Simulation summary

r²SCAN run on amorphous InGaZnO4 of low density (5.24 g/cm³), Zn atom (bonded to 4 O; 2.36 Å from the defect) at interstitial H (charge -1; as a hydroxyl; nearest metals Zn at 2.4 Å, Zn at 2.4 Å, Ga at 2.6 Å, In at 2.9 Å and In at 3.5 Å) (remark: such values missed their lab check; a learned potential made the glass; it may ionize in a larger cell; metals trap two of the electrons, and in HSE06 such forms are almost never as stable as charge +1) finished: zinc-67 quadrupolar coupling C_Q = -10.7 MHz, η (EFG) = 0.80